DFT results

- PdSrTe (space group P6̄m2), neutral strontium monovacancy (VSr) (site 1 of 2), 36-atom supercell, referenced to the pure elements: PET-MAD-S 1.6 (machine-learned potential) formation enthalpy 3.74 eV
- Mo₄WTaP₆ (space group P1), neutral molybdenum monovacancy (VMo) (site 2 of 4), supercell of 36 atoms: HSE06 electronic density of states near the Fermi level (within about 0.4 eV) 0.310 states/eV per atom
- InAuCa (space group Pnma): HSE12 theoretical band-gap energy 0.00 eV
- PtCuF₆ (space group R3̄), (101̄0) surface, t_film = 5.8 Å: LDA maximum site-projected spin moment 0.779 μB